[ωB97M-V/C-PCM//B3LYP-D4] acetic acid-assisted hydrolysis of the Si-N bond of Si(NHSiH3)2(OH)-NHSiH3 (a cluster model of silicon nitride) in aqueous solution, with 3 extra explicit water molecules and 1 M etchant, via an associative route (remark: this method missed its lab check): Gibbs energy of the reactant complex relative to the separated reactants (25 °C) = 21.5 kJ/mol, Gibbs energy of the first transition state relative to the separated reactants (Si-O forms and H transfer, 25 °C) = 70.1 kJ/mol, Gibbs energy of the intermediate relative to the separated reactants (adduct, 25 °C) = 34.1 kJ/mol, Gibbs energy of the product complex relative to the separated reactants (25 °C) = -0.4 kJ/mol
[DD-RSH-CAM] tetragonal barium titanium oxide, substitutional Au impurity at the Ba site (AuBa) (remark: the perfect host is probably unstable at 0 K; spin-orbit coupling matters here, and is left out; less sure for a partly filled d or f shell; this method missed its lab check): transition level above valence band (+1/-1) = 2.28 eV, transition level below conduction band (+1/-1) = 2.03 eV
[DD-r²SCAN] wurtzite aluminium nitride in P63mc, substitutional Ir impurity at the Al site (IrAl), N↑ − N↓ equivalent to 3 μB at q = -1 and 2 μB at q = -2 (remark: such values missed their lab check): vertical emission energy if radiative (electron capture at charge -1) = 0.83 eV, vertical photoionization energy (electron release from charge -2) = 2.83 eV, vertical emission energy if radiative (hole capture at charge -2) = 3.82 eV, vertical photoionization energy (hole release from charge -1) = 5.82 eV
[PBEsol ΔSCF on r²SCAN+rVV10 geometries] clean rutile-TiO2(110) slab, surface Ti atom (bonded to 5 O, and to O of the adsorbate; 1.3 Å below the adsorbate-free surface's top heavy atom; one of 2 alike) beside reacted HCOOH (split into CHO2 (on Ti) and H (on O)), surface coverage 0.87 nm⁻² (remark: its calibration, in a metal, may not carry over; other products may be lower; less sure, as electrons probably drifted into a level that the hole pulls down; less sure for a transition metal in a compound): core-level Ti 2p3/2 binding energy (from the vacuum level of the adsorbate-free surface, calibrated to one measured line) = 463.49 eV
[HSE06-D3(BJ)//r²SCAN+rVV10 with a CCSD(T) cluster correction] α-cristobalite SiO2(101) with 4.9 single silanols per nm², etch step (*NH)2(*O)SiF + HF(g) + HF(g) → (*NH)2SiF2 + *OH + HF(g) (HF breaking the Si-O back bond, with a second HF as the proton's relay; NH in place of two of the site's O neighbours), 1.63 nm² cell (remark: r2SCAN+rVV10 missed its lab check on barriers; a higher saddle may lie on the way; the saddle covers only a later part of the step; the saddle covers only part of the step): reverse barrier (from the adsorbed products) = 1.40 eV
[RPBE on rescaled r²SCAN geometries] ruthenium metal (Ru) in P63/mmc, substitutional-interstitial Mo-C pair (Mo on the Ru site), supercell of 96 sites, pair distance 4.53 Å, 1 shared host neighbour, C with 6 neighbouring Ru (remark: not checked against measurements; may not be converged with the k-mesh): binding energy (positive if they attract) = 0.007 eV
[r²SCAN] c-boron nitride, B interstitial (B_{i}), charge 0, C2v symmetry, local vibrational mode: the 3rd highest of 3 (remark: may lie within the host's longitudinal optical band): isotope shift of the harmonic wavenumber (¹⁰B in place of ¹¹B at the defect's B) = 30.7 cm-1
[BEEF-vdW on rev-vdW-DF2 geometries] adsorbate-free Pd(111) surface, ordered monolayer of the amine C18H39N (R-NH2 → RNH2*, R = octadecyl) (remark: not checked against measurements; r2SCAN+rVV10's magnetism here may be an artefact; a small difference, which magnifies errors): reaction energy per added molecule (on going from 3.81 to 4.36 per nm², negative if favourable) = -0.9 eV, reaction energy per added molecule (on going from 4.36 to 5.09 per nm², negative if favourable) = 1.0 eV